DFT results

r2SCAN run on Ca-Ag-In compound Ca4AgIn12 (space group Im-3m) finished: plasma frequency = 4.84 eV, rms Fermi velocity = 6.70 ×10⁵ m/s, resistivity times mean free path = 15.5 ×10⁻¹⁶ Ω m²
r²SCAN+U run on inverse spinel NiAl2O4 (space group Imma) finished: nearest neighbours (Al–O) = 1.78 Å, nearest neighbours (Ni–O) = 2.02 Å
r2SCAN run on Cu8Zn2Al (space group Immm) finished: field gradient Vzz (Zn) = -2.71 ×10²¹ V/m², field gradient's asymmetry (Zn) = 0.29, quadrupole coupling size (Zn) = 8.01 MHz, highest NQR line (Zn) = 2.36 MHz, field gradient Vzz (Al) = -0.69 ×10²¹ V/m², field gradient's asymmetry (Al) = 0.46
r2SCAN run on barium yttrium copper oxide Ba4YCu3O9 (space group Pm-3n) finished: permittivity at 633 nm (ε1) = 2.5, permittivity at 633 nm (ε2) = 0.90
r2SCAN run on titanium gallium boride Ti2GaB2 (space group Cmmm) finished: mean interband ε2 from 800 to 2500 nm = 30
r2SCAN run on strontium americium vanadium oxide Sr2AmVO6 (space group Fm-3m) finished: electrons per atom (filled shells, O 2p) = 4.9, band centre from the Fermi level (filled shells, O 2p) = -4.11 eV
r2SCAN run on thallium bismuth fluoride TlBiF6 (space group P-31c) finished: electron mass (in the ab plane) = 1.2 m_e, electron mass (along c) = 0.70 m_e
r²SCAN+rVV10 run on cesium neodymium mercury selenide CsNdHgSe3 (space group Cmcm) finished: mean Bader basin volume (Cs) = 37.8 Å³, mean Bader basin volume (Nd) = 19.7 Å³, mean Bader basin volume (Hg) = 24.6 Å³, mean Bader basin volume (Se) = 36.9 Å³
r²SCAN+rVV10 run on LiH2PO2 (space group C2/m) finished: electron mass within layers = 0.82 m_e, electron density of states mass = 1.6 m_e, effective density of conduction states at 300 K = 5e+19 per cm³, distance to the next conduction band = 0.16 eV, hole mass = 5.0 m_e, hole mass within layers = 4.9 m_e
r2SCAN run on Ba-Pd-In compound BaPd4In6 (space group P-6m2) finished: states at the Fermi level = 0.33 per eV per atom
r2SCAN run on Hf2TaInC2 (space group P63/mmc) finished: volume = 15 Å³ per atom
r2SCAN run on strontium scandium ruthenium oxide SrScRuO6 (space group P312) finished: states at the Fermi level per eV per atom of its element (Sr 4d) = 0.072, states at the Fermi level per eV per atom of its element (Sc 3d) = 0.069, states at the Fermi level per eV per atom of its element (Ru 4d) = 1.16, states at the Fermi level per eV per atom of its element (O 2p) = 0.26
r2SCAN run on ScInTeO6 (space group P312) finished: quadrupole coupling size (In) = 143 MHz, highest NQR line (In) = 23.8 MHz, field gradient Vzz (Te) = 1.81 ×10²¹ V/m², field gradient's asymmetry (Te) = 0.00, field gradient Vzz (O) = 10.8 ×10²¹ V/m², field gradient's asymmetry (O) = 0.89
r2SCAN run on protactinium nickel arsenide PaNiAs (space group P-6m2) finished: reflectance (450 nm) = 50 %, reflectance (550 nm) = 52 %, reflectance (633 nm) = 49 %, reflectance (650 nm) = 47 %
r²SCAN shifted to the HSE06 gap run on Na3Bi2PuS6 (space group C2/m) finished: onset of direct absorption at 1 per μm = 3.71 eV, theoretical onset above band gap = 1.02 eV, onset of direct absorption at 10 per μm = 4.54 eV, direct absorption at 589 nm = 0.00 per μm, efficiency of an ideal solar cell 0.5 μm thick by direct absorption = 1.0 %
r2SCAN run on NiRh2ZnC (space group P4/mmm) finished: field gradient Vzz (Ni) = 5.27 ×10²¹ V/m², field gradient's asymmetry (Ni) = 0.00, quadrupole coupling size (Ni) = 20.6 MHz, highest NQR line (Ni) = 10.3 MHz, field gradient Vzz (Rh) = -0.33 ×10²¹ V/m², field gradient's asymmetry (Rh) = 0.57
r²SCAN+rVV10 run on Pt-Au-Bi compound PtAu2Bi4 (space group Cmmm) finished: permittivity at 633 nm (ε1) = -3.1, permittivity at 633 nm (ε2) = 17
r²SCAN+rVV10 run on cesium cerium yttrium selenide Cs3CeY3Se8 (space group R-3m) finished: energy above hull = 16 meV/atom, cohesive energy = 4.76 eV/atom, density = 4.68 g/cm³
r²SCAN+rVV10 shifted to the HSE06 gap run on cesium thallium titanium bromide CsTlTiBr6 (space group P312) finished: refractive index at long wavelengths = 2.03, electronic permittivity = 4.14, refractive index at 589 nm = 2.41, birefringence at long wavelengths = 0.162, birefringence at 589 nm = 0.486, onset of direct absorption at 1 per μm = 2.43 eV
r²SCAN+rVV10 run on cesium potassium thallium bromide Cs2KTl3Br6 (space group C2/m) finished: electrons per atom (filled shells, Tl 6p) = 0.8, electrons per atom (filled shells, Br 4p) = 5.6, band centre from the valence band top (filled shells, Br 4p) = -1.29 eV
r²SCAN+rVV10 run on AgTeO4 (space group P2/m) finished: electron mass (along b) = 1.3 m_e, electron mass (at 10° from [101]) = 3.1 m_e, electron mass (at 10° from [10−1]) = 14 m_e
r²SCAN+U run on TiV3Sb2(PO4)6 (space group P1) finished: distance to the next valence band of its spin = 0.86 eV, distance to the valence top of the other spin = 2.58 eV
r²SCAN+rVV10 run on Tl5Se2Br (space group I4/mcm) finished: gap slope with pressure = -132 meV/GPa, theoretical gap slope with log volume = 3.65 eV, theoretical least direct gap slope with log volume = 3.65 eV, hydrostatic bulk modulus = 27.6 GPa
HSE06 run on Ce2Th3PuP6 (space group C2/m) finished: theoretical band gap = 0.0 eV
r²SCAN+rVV10 run on Cs2Li2SiSe4 (space group P-1) finished: electrons per atom (filled shells, Cs 5p) = 6.0, band centre from the valence band top (filled shells, Cs 5p) = -7.93 eV, electrons per atom (filled shells, Si 3p) = 2.3, electrons per atom (filled shells, Se 4p) = 5.0, band centre from the valence band top (filled shells, Se 4p) = -1.52 eV
r2SCAN run on Au-Ag-Ga compound Au2AgGa (space group P4/mmm) finished: interband ε2 (0.5 eV) = 44, interband ε2 (0.75 eV) = 46, interband ε2 (1 eV) = 24, interband ε2 (1.25 eV) = 23, interband ε2 (1.5 eV) = 19, interband ε2 (2 eV) = 15
r2SCAN run on Sc4Ta2In3N3 (space group C2/c) finished: mean Bader basin volume (Sc) = 10.6 Å³, mean Bader basin volume (Ta) = 16.8 Å³, mean Bader basin volume (In) = 27.2 Å³, mean Bader basin volume (N) = 12.7 Å³
r²SCAN+U+rVV10 run on Rb2MnGeCl6 (space group Fm-3m) finished: nearest neighbours (Mn–Cl) = 2.51 Å, nearest neighbours (Ge–Cl) = 2.61 Å, nearest neighbours (Rb–Cl) = 3.62 Å
r2SCAN run on hafnium gallium nitride Hf2GaN (space group R-3m) finished: nearest neighbours (Hf–N) = 2.24 Å, nearest neighbours (Hf–Ga) = 2.87 Å
r2SCAN run on titanium aluminum carbide Ti2AlC (space group R3m) finished: mean Bader basin volume (Ti) = 10.2 Å³, mean Bader basin volume (Al) = 22.2 Å³, mean Bader basin volume (C) = 12.9 Å³
r2SCAN run on MgCoSi (space group P4/nmm) finished: quadrupole coupling size (Co) = 24.3 MHz, highest NQR line (Co) = 5.21 MHz, field gradient Vzz (Si) = -0.16 ×10²¹ V/m², field gradient's asymmetry (Si) = 0.00
r2SCAN run on Sc-Zr-Co compound ScZr2Co3 (space group P-3m1) finished: site moments (Sc) = -0.27 μB